compound & symmetry & case & lab value & functional & result \\
\hline
NaInF4 & R-3m & - & - & PET-MAD-S 1.6 (machine-learned potential) & C44 35.58 GPa; Hill-averaged Poisson ratio 0.318; longitudinal wave speed c_L in a polycrystal 4.799 km s⁻¹; transverse wave speed c_T in a polycrystalline solid 2.478 km s⁻¹; θ_D from elastic constants 354.1 K \\
GaBN2 & R3m & - & - & PBEsol & directionally averaged hole effective mass (harmonic mean) 0.582 mₑ; G_H 134.3 GPa; VRH-averaged elastic modulus E 340.8 GPa; C11 386.2 GPa; C12 178.3 GPa \\
TiTaWSi6 & P2 & +3% uniaxial strain along [001], other dimensions held & - & r2SCAN & density of states within about 0.2 eV of the Fermi energy 0.326 states/eV per atom; elastic strain energy 13.88 meV/atom; uniaxial stress (tension positive) 10.36 GPa \\
SiO2 & Ama2 & +2% biaxial strain in the (100) plane & SiO2 (amorphous): electron mass = 0.5 m_e (film, tunnelling effective mass, thermally grown thin oxide, Fowler-Nordheim tunnelling) & PBEsol & effective mass of electrons 0.57 mₑ \\